When the reaction C4H10N* + H2 → BuNH2 + H* at a full inhibitor layer of butylamine (bound by BuNH2 → C4H10N* + ½ H2; 6.1 per nm²) on bare W(110) surface (supercell area of 1.48 nm²) is calculated with optB88-vdW//r2SCAN+rVV10 (remark: r2SCAN+rVV10 missed its lab check on layers' densities and losses; a higher saddle may lie on the way), the transition-state energy (relative to the separated reactants) is 0.62 eV and the largest barrier from a minimum on the path itself is 1.83 eV.
We ran rev-vdW-DF2//r2SCAN+rVV10 on HfCl4 adsorbed on a full inhibitor layer of (dimethylamino)trimethylsilane (bound by SiMe3(NMe2) → SiC3H9* + C2H6N*; 1.1 per nm²) on Mo(110), with half a layer of O in threefold hollows (2×1) (1.82 nm² cell) (remark: not checked against measurements) and found that its molecular adsorption energy (negative if bound) is -1.08 eV.
We ran transition-state theory on r2SCAN+rVV10 on the reaction O-[C3H9Si]* + Y(MeCp)3 → O-Y(MeCp)2* + [C3H9Si]MeCp (Y(MeCp)3 = tris(methylcyclopentadienyl)yttrium) at a full inhibitor layer of (dimethylamino)trimethylsilane (bound by SiMe3(NMe2) + H* → SiC3H9* + C2H7N; 2.5 per nm²), less one molecule per cell, on amorphous HfO2 with 6.7 OH per nm² (1.19 nm² cell, gas at 10 Pa) (remark: not checked against measurements; a higher saddle may lie on the way; a spectator ligand has slipped on or left its metal; one patch of a glass that a learned potential made; with estimated vibrations) and found that its log10 of the net rate per site in s⁻¹, ignoring competing reactions (150 °C) is -33.6, its log10 of the net rate per site in s⁻¹, ignoring competing reactions (250 °C) is -27.8 and its log10 of the net rate per site in s⁻¹, ignoring competing reactions (350 °C) is -23.9.
We ran transition-state theory on r2SCAN+rVV10 on the reaction Ru(EtCp)2 → Ru(EtCp)* + EtCp* (Ru(EtCp)2 = bis(ethylcyclopentadienyl)ruthenium) on H-terminated Co(0001) with one H atom in every fcc hollow (lateral cell area 0.84 nm², under 10 Pa of gas) (remark: this method missed its lab check on sticking probabilities; a higher saddle may lie on the way; an unconfirmed saddle; another reaction may be faster; crowded by its periodic images; the product can fall back, so it assumes a further step that takes 1 s; with estimated vibrations) and found that its log10 of the net rate per site in s⁻¹, ignoring competing reactions (150 °C) is -18.3, its log10 of the net rate per site in s⁻¹, ignoring competing reactions (250 °C) is -17.5, its log10 of the net rate per site in s⁻¹, ignoring competing reactions (350 °C) is -16.9 and its log10 of the net rate per site in s⁻¹, ignoring competing reactions (450 °C) is -16.4.
We ran transition-state theory on rev-vdW-DF2//r2SCAN+rVV10 on Mo(CO)6 adsorbed on a full inhibitor layer of 1-octanethiol (bound by OctSH → C8H17S* + ½ H2; 5.6 per nm²), less one molecule per cell, on clean TiN(100) (lateral cell area 1.78 nm², under 10 Pa of gas) (remark: not checked against measurements; its electronic state is in doubt; the reference layer relaxed to a lower form; with estimated vibrations) and found that its log10 of the equilibrium fractional coverage by the intact molecule, ignoring reactions (250 °C) is -9.1.
We ran optB88-vdW//r2SCAN+rVV10 on the reaction O-H* + HfCl4 → O-HfCl3* + HCl at a full inhibitor layer of (dimethylamino)trimethylsilane (bound by SiMe3(NMe2) + H* → SiC3H9* + C2H7N; 3.4 per nm²), less one molecule per cell, on Si(100)-2×1 fully covered by H–Si–Si–OH dimers with the same orientation along the row (supercell area of 1.18 nm²) (remark: not checked against measurements; from a constrained structure, not a true saddle) and found that its transition-state energy (relative to the separated reactants) is -0.09 eV, its activation barrier (from the adsorbed state) is 1.00 eV and its shift of the transition-state energy by the inhibitor (inhibited less uninhibited surface, each at its best site) is 0.51 eV.
When the reaction [C5H4N]H* + MoO2Cl2 → [C5H4N]MoO2Cl* + HCl at a full inhibitor layer of pyridine (bound by pyridine → C5H4N* + H*; 2.0 per nm²) on amorphous MoO3 with 4.1 OH per nm² (a model of molybdenum's native oxide) (1.46 nm² cell) is calculated with optB88-vdW//r2SCAN+rVV10 (remark: not checked against measurements; a structure isn't fully relaxed; from a constrained structure, not a true saddle; its electronic state is in doubt; one patch of a glass that a learned potential made), the activation barrier (from the adsorbed state) is 1.32 eV.
We ran transition-state theory on rev-vdW-DF2//r2SCAN+rVV10 on the reaction Hf(NMe2)4 → C8H23HfN4* + H* (by C-H scission; Hf(NMe2)4 = tetrakis(dimethylamido)hafnium) at a full inhibitor layer of aniline (bound by aniline → C6H6N* + ½ H2; 3.7 per nm²) on bare Cu(110) surface (lateral cell area 1.08 nm², under 10 Pa of gas) (remark: not checked against measurements; assumes that the H is carried off; with estimated vibrations) and found that its log10 of the net rate per site in s⁻¹, ignoring competing reactions (150 °C) is -14.1, its log10 of the net rate per site in s⁻¹, ignoring competing reactions (250 °C) is -12.4 and its log10 of the net rate per site in s⁻¹, ignoring competing reactions (350 °C) is -11.3.
When the reaction Ge-H* + B2H6 → Ge-B2H5* + H2 on Ge(100)-(2×1), with one H on each dimer atom (1.28 nm² cell, gas at 10 Pa) is calculated with transition-state theory on r2SCAN+rVV10 (remark: not checked against measurements; other bonds change too), the log10 of the prefactor of desorption of the gaseous product in s⁻¹ (250 °C) is 12.0 and the log10 of the rate constant of desorption of the gaseous product in s⁻¹ (250 °C) is 12.4.
We ran r2SCAN+rVV10 on the reaction [C4H9O3P]H* + Hf(NMe2)4 → [C4H9O3P]Hf(NMe2)3* + HNMe2 (Hf(NMe2)4 = tetrakis(dimethylamido)hafnium) at a full inhibitor layer of butylphosphonic acid (bound by BuPO3H2 → PC4H10O3* + ½ H2; 4.8 per nm²) on bare Pt(111) (1.67 nm² cell) (remark: not checked against measurements; a chelated product may be lower) and found that its reaction energy (from the separated reactants to the adsorbed products) is -2.75 eV and its reaction energy (from the separated reactants to the separated products) is -2.05 eV.
We ran transition-state theory on rev-vdW-DF2//r2SCAN+rVV10 on the reaction [C4H9S]* + Zr(NMe2)4 → NMe2* + [C4H9S]Zr(NMe2)3 (Zr(NMe2)4 = tetrakis(dimethylamido)zirconium) at a full inhibitor layer of butanethiol (bound by BuSH + OH* → C4H9S* + H2O; 3.0 per nm²), less one molecule per cell, on hydroxylated m-ZrO2(-111) with 4.5 bridging OH/nm² (lateral cell area 1.33 nm², under 10 Pa of gas) (remark: not checked against measurements; no saddle was found; the adsorbed product is only the whole precursor, with a bridging ligand; the products lie above the transition state; with estimated vibrations) and found that its log10 of the net rate per site in s⁻¹, ignoring competing reactions (150 °C) is -2.2, its log10 of the net rate per site in s⁻¹, ignoring competing reactions (250 °C) is -1.1 and its log10 of the net rate per site in s⁻¹, ignoring competing reactions (350 °C) is -0.4.
We ran transition-state theory on optB88-vdW//r2SCAN+rVV10 on the reaction MoO2Cl2 → MoO2Cl* + Cl* at a full inhibitor layer of pyridine (bound by pyridine → C5H4N* + ½ H2; 5.2 per nm²), less one molecule per cell, on bare c-TaN(100) (distorted) (lateral cell area 1.54 nm², under 10 Pa of gas) (remark: not checked against measurements; a lower path may exist; from a constrained structure, not a true saddle; its electronic state is in doubt; the ideal slab's distortion is peculiar to this cell; the top may be a constrained point on the way into the layer; with estimated vibrations) and found that its Arrhenius activation energy of the reaction from the adsorbed state (400 °C) is 2.34 eV, its log10 of the rate constant of the reaction from the adsorbed state in s⁻¹ (400 °C) is -2.0, its log10 of the reverse rate constant in s⁻¹ (400 °C) is 1.0 and its log10 of the forward rate per site in s⁻¹, ignoring the reverse reaction (400 °C) is -2.0.
When the reaction O-H* + Mn(iPr-amd)2 → O-Mn(iPr-amd)* + HiPr-amd (Mn(iPr-amd)2 = bis(N,N'-diisopropylacetamidinato)manganese) at a full inhibitor layer of (dimethylamino)trimethylsilane (bound by SiMe3(NMe2) + H* → SiC3H9* + C2H7N; 0.7 per nm²) on methylated amorphous SiO2 (a model of SiOCH), with 2.8 Si-CH3 and 1.4 OH per nm² (1.45 nm² cell) is calculated with ωB97M-V//r2SCAN+rVV10 (remark: not checked against measurements; one patch of a glass that a learned potential made; the slab may have a lower form), the reaction energy (from the separated reactants to the adsorbed products) is -1.76 eV and the reaction energy (from the separated reactants to the separated products) is 0.22 eV.
When the reaction Ru(tmm)(CO)3 → Ru(tmm)(CO)3* (between the inhibitors; Ru(tmm)(CO)3 = tricarbonyl(trimethylenemethane)ruthenium) at a full inhibitor layer of (dimethylamino)dimethyl(octyl)silane (bound by SiMe2(nOct)(NMe2) → SiC12H28N* + ½ H2; 1.9 per nm²), less one molecule per cell, on bare Ru(0001) surface (lateral cell area 1.57 nm², under 10 Pa of gas) is calculated with transition-state theory on optB88-vdW//r2SCAN+rVV10 (remark: not checked against measurements; from a constrained structure, not a true saddle; the reference layer relaxed to a lower form; the top may be a constrained point on the way into the layer; with estimated vibrations), the log10 of the net rate per site in s⁻¹, ignoring competing reactions (150 °C) is 0.0, the log10 of the net rate per site in s⁻¹, ignoring competing reactions (250 °C) is -0.2 and the log10 of the net rate per site in s⁻¹, ignoring competing reactions (350 °C) is -0.2.
We ran HSE06-D3(BJ)//r2SCAN+rVV10 on the reaction MoH2(C5H5)* + H2 → MoH3(C5H5)* + H* (with that H on an atom that held the fragment) on amorphous WO3 with 4.1 OH per nm² (a model of tungsten's native oxide), carrying the product of O-H* + MoCp2H2 → O-MoH2(C5H5)* + CpH (supercell area of 1.46 nm²) (remark: not checked against measurements; a higher saddle may lie on the way; an unconfirmed saddle; its electronic state is in doubt; one patch of a glass that a learned potential made) and found that its activation barrier (from the adsorbed state) is 0.80 eV and its transition-state energy (relative to the separated reactants) is 0.66 eV.
When the reaction MoO2Cl2 → MoO2Cl* + Cl* at a full inhibitor layer of 3-hexyne (bound by hexyne + H* → C6H11*; 2.8 per nm²) on wurtzite CoO(0001) with 5.7 bridging OH per nm² (a model of cobalt's native oxide) (1.40 nm² cell, gas at 10 Pa) is calculated with transition-state theory on HSE06-D3(BJ)//r2SCAN+rVV10 (remark: not checked against measurements; from a constrained structure, not a true saddle; other bonds change too; the top may be a constrained point on the way into the layer; with estimated vibrations), the log10 of the net rate per site in s⁻¹, ignoring competing reactions (250 °C) is -9.1, the log10 of the net rate per site in s⁻¹, ignoring competing reactions (400 °C) is -7.3 and the log10 of the net rate per site in s⁻¹, ignoring competing reactions (550 °C) is -6.0.